Calculated properties

* InGaZnO4 in a low-density amorphous state at 4.75 g/cm³, O atom (bonded to 1 In and 2 Ga; 2.73 Å from the defect) at an O vacancy (charge +2; the missing O was bonded to 3 In and 1 Ga; nearest metals In at 2.0 Å, Ga at 2.2 Å, In at 2.4 Å, In at 2.8 Å and Zn at 3.5 Å): r2SCAN (remark: such values missed their lab check; a learned potential made the glass) C_Q (e²qQ/h) of ¹⁷O 4.05 MHz, ηQ 0.45